Computed values

With r2SCAN, we obtain for an O vacancy holding one H in amorphous In-Zn oxide (In:Zn = 1:5) (q = +1, H–Zn = 1.68 Å, H–In = 2.21 Å, nearest O at 2.59 Å from H) (remark: a learned potential made the glass; this method's wavenumbers just missed their lab check) a highest harmonic vibrational frequency of H of 1425 cm-1 and a Bader charge of H of -0.49 e.
With r2SCAN, we obtain for a Zn atom (bonded to 4 O; 2.53 Å from the defect) at interstitial H (charge +1; as a hydroxyl; nearest metals Zn at 2.4 Å, Zn at 2.5 Å, In at 2.5 Å, Zn at 2.5 Å and Ga at 2.6 Å) in non-crystalline In–Ga–Zn oxide with [In]:[Ga]:[Zn] = 5:1:6 (remark: such values missed their lab check; a learned potential made the glass; the sign means little, as η is near 1) a zinc-67 quadrupolar coupling C_Q of 9.1 MHz and an electric-field-gradient (EFG) asymmetry η of 0.90.
Calculations on an In atom (neighbours O at 2.09, 2.12, 2.20, 2.20, 2.27 and 2.29 Å; nearest metal Ga at 3.05 Å; 3.47 Å from the defect) at an O vacancy holding one H (charge 0; as H on metal; the missing O was bonded to 1 In, 1 Ga and 2 Zn; nearest metals Ga at 1.9 Å, Zn at 2.4 Å, Zn at 2.5 Å, In at 2.9 Å and Ga at 3.4 Å) in amorphous InGaZnO4 cooled from the melt at 270 K/ps with r2SCAN (remark: not checked against measurements; a learned potential made the glass; this method's Ga and In couplings were 30 to 70% too small in two measured radicals; the isotropic part lacks core polarization; this form is never the stable one in HSE06) yield an isotropic ¹¹⁵In HFCC of 77.1 MHz, a smallest-magnitude eigenvalue of the In-115 hyperfine matrix of 72.6 MHz, a second-strongest principal hyperfine coupling to the indium-115 nucleus of 73.0 MHz and a ¹¹⁵In HFCC (largest-magnitude principal component) of 85.6 MHz.
With a collision-limit estimate on ωB97M-V//PBE0-D3(BJ), we obtain for the gas-phase reaction [V(OH)4]2 → 2 V(OH)4 (remark: not checked against measurements; a ground state's spin is unsure; at the collision or kT/h limit) a common logarithm of an upper bound on the high-pressure-limit rate constant in s⁻¹ at 400 °C of 13.1.